LiF(100), reaction Li* + F* + NMe3(g) → Li vacancy + LiF(NMe3)(g) at a top Li atom (originally bonded to 5 F), 1.18 nm² cell by r2SCAN+rVV10 (remark: not checked against measurements) => overall reaction energy per atom removed 3.29 eV
a stack of monoclinic HfO2(001) between TaN(001) electrodes, interface 2 by r2SCAN (remark: one small model of the interface; the same calculation in HSE06 failed its lab check) => metal–dielectric conduction band offset (CBO) relative to E$_F$ 0.44 eV
CH$_3$CH(CH$_3$)NC(CH$_3$)NC(CH$_3$)CH$_3$ adsorbed on Ni-terminated δ-Ni$_2$Si(100) (axes b < a < c) by optB88-vdW//rev-vdW-DF2 (remark: the same calculation in rev-vdW-DF2 missed its lab check on binding energies) => harmonic Gibbs free energy of adsorption at 10 Pa and 200 °C -0.90 eV, harmonic Gibbs free energy of adsorption at 10 Pa and 300 °C -0.57 eV, harmonic Gibbs free energy of adsorption at 10 Pa and 400 °C -0.25 eV
gaseous H2O2, name: hydrogen peroxide by B2GP-PLYP-D3(BJ)//ωB97X-D3(BJ) (remark: not checked against measurements) => adiabatic electron affinity EA_ad (anion undergoes rearrangement) 1.26 eV
gaseous Mo(NtBu)Me, name: (tert-butylimido)(methyl)molybdenum by binary-encounter-Bethe (BEB) theory on Hartree-Fock orbitals with an ωB97M-V threshold (remark: not checked against measurements; Hartree-Fock's electronic state may differ from DFT's) => peak value of the total electron ionisation cross-section Q$_{ion}$ 20.6 Å², position of the maximum in the electron ionisation cross-section 74 eV
amorphous Al$_2$O$_3$ surface at a coverage of 7.2 F atoms per nm², P atom (bonded to 3 H, and to Al of the surface) of intact adsorbed PH3, θ = 0.90 nm⁻² by HSE06 ΔSCF on r2SCAN+rVV10 geometries (remark: not checked against measurements; one small patch, and a learned potential made the glass; the surface is metastable, as it has a lower form) => XPS chemical shift of P 2p3/2 vs. P bonded to 3 H in PH$_3$(g) 1.42 eV
the gas-phase reaction AlEt2Cl → AlHEtCl + C2H4 by ωB97M-V//PBE0-D3(BJ) (remark: not checked against measurements) => ΔH(298 K) of reaction 125.3 kJ mol⁻¹, Gibbs free energy of reaction at 298 K and 1 bar 80 kJ mol⁻¹, Gibbs free energy of reaction at 500 K and 1 bar 48 kJ mol⁻¹, Gibbs free energy of reaction at 700 K and 1 bar 16 kJ mol⁻¹
HF surface species on NiSi(010) with Ni and Si in the outermost layer (axis lengths b < a < c) by detailed balance with unit sticking on optB88-vdW//rev-vdW-DF2 (remark: the same calculation in rev-vdW-DF2 missed its lab check on binding energies) => log10(k$_{des}$/s⁻¹) at 200 °C 11.7, log10(k$_{des}$/s⁻¹) at 300 °C 12.0, log10(k$_{des}$/s⁻¹) at 400 °C 12.1
decomposition step of surface-bound cyclic C(CHCH$_3$)CHCHCHCH to cyclic C(CHCH$_2$)CHCHCHCH plus adsorbed H on Ru(10$\bar{1}$1) by rev-vdW-DF2 (remark: this method missed its lab check) => activation energy (E$_a$) relative to the adsorbed reactant state 0.32 eV, transition-state energy referenced to the vapor-phase reactant -3.66 eV
gaseous GaCl3(OH2), name: aquatrichlorogallium by ωB97X-D3(BJ) => zero-point vibrational energy (ZPVE) 0.800 eV, min. harmonic vib. freq. 108 1/cm, highest harmonic vibrational frequency 3865 1/cm
Σ29 (730)[001] symmetric tilt grain boundary in rock-salt TiN by PBEsol (remark: not checked against measurements) => W$_{sep}$ 2.14 J/m2
HfO2 (space group P42/nmc), F on O's site by HSE06 (remark: this charge state isn't settled) => nearest-neighbour F–Hf distance, charge state +1 2.14 Å, displacement of F from the lattice site in charge state +1 0.15 Å, nearest-neighbour F–Hf distance, charge state -3 2.16 Å, displacement of F from the lattice site in charge state -3 1.64 Å
hydroxylated monoclinic ZrO2(001), with 7.5 bridging OH per nm², reaction O-H* + SiMe3(NMe2) → O-SiMe3* + HNMe2 (first ligand exchange), 1.07 nm² cell by HSE06-D3(BJ)//r2SCAN+rVV10 (remark: r2SCAN+rVV10 missed its lab check on barriers) => E$_a$ (relative to the adsorbed state) 0.75 eV, apparent barrier referenced to separated reactants -0.31 eV, activation energy of the reverse reaction starting from the adsorbed products 1.33 eV, energetic span δE, max(E$_j$ − E$_i$) with state j after state i, desorption included 0.75 eV
the aqueous reaction H3PO4 + Si(OH)2(SiH3)2 → Si(OH)2(SiH3)(OP(O)(OH)2) + SiH4, undissociated molecules at 1 mol/L in pure water, no explicit solvent by r2SCAN-D4/SMD//B3LYP-D4 (remark: checked against only a few measurements) => reaction Gibbs energy Δ$_r$G at 25 °C -116.9 kJ mol⁻¹
gaseous TiH2Cl2⁻, doublet, anion of: dichlorodihydridotitanium by ωB97X-D3(BJ) => stockholder (Hirshfeld) charge on Ti 0.14 e, q$_{Hirshfeld}$ per H atom -0.23 e, q$_{Hirshfeld}$ per Cl atom -0.34 e, Hirshfeld spin population on the Ti atom 0.96, Hirshfeld spin population on each H atom 0.01, Hirshfeld spin population on each Cl atom 0.01
180° domain wall on the (31$\bar{4}$0) plane in wurtzite BN, an IDB* broken by a kink at every 3.5 cells, which steps forward by shifting these kinks along, with both directions across the polar axis strained by -2% by HSE06 on r2SCAN+rVV10 geometries (remark: not checked against measurements; small changes of the gap are unreliable) => theoretical bandgap energy (of a single domain, on the supercell's k-mesh) 6.44 eV, theoretical bandgap energy (with the walls, on the supercell's k-mesh) 6.40 eV, valence band maximum relative to that of a single domain -0.01 eV, E$_c$ − E$_c$(single domain) -0.05 eV